DFT results

NaLiSc<sub>2</sub>Se<sub>4</sub> in I-4, no. 82; LDA (remark: doubtful); hole mass (harmonic mean over directions): 2.693 m_e
Zn<sub>2</sub>SnSiAs<sub>3</sub>P in P1, no. 1; MACE-MPA-0 (machine-learned potential); volume: 23 Å³ per atom
GaAlTe3 in Cmc21; SCAN+rVV10; hole mass (harmonic mean over directions): 0.516 m_e
BaMnNiSbAs in C222<sub>1</sub>, no. 20; SevenNet-l3i5 (machine-learned potential); formation energy: -0.5 eV per atom
Ir<sub>3</sub>Au in Cmmm, no. 65; PBEsol; density of states within about 0.2 eV of the Fermi level: 1.421 states/eV per atom; mean Fermi velocity: 3.522 10⁵ m/s; Drude plasma energy (mean over directions): 7.087 eV; resistivity times mean free path, ρλ (mean over directions): 4.838 10⁻¹⁶ Ω m²
B2PAs in I-42d; PBEsol; bulk modulus: 155 GPa
Rb<sub>2</sub>RuBr<sub>6</sub> in Fm-3m, no. 225; OFR2; net magnetic moment: 0.2 μB per atom
RbKCaH<sub>4</sub> in I4mm, no. 107; LDA; bulk modulus: 26 GPa
Al<sub>3</sub>P<sub>2</sub>As in P3m1, no. 156, +0.75% biaxial strain parallel to (0001); PET-OMat-S (machine-learned potential); energy relative to the unstrained cell: 1.294 meV/atom; mean in-plane stress, positive in tension: 1.258 GPa
TiWN<sub>2</sub> in P-6m2, no. 187; PBEsol; volume: 11 Å³ per atom
NaClF6 in R-3; vdW-DF3-opt1; volume: 12 Å³ per atom
NiSn in P6<sub>3</sub>/mmc, no. 194, in the unit cell of PtSn; PBEsol; density of states within about 0.2 eV of the Fermi level: 0.699 states/eV per atom; mean Fermi velocity: 5.537 10⁵ m/s; largest spin moment on one atom: 0.000 μB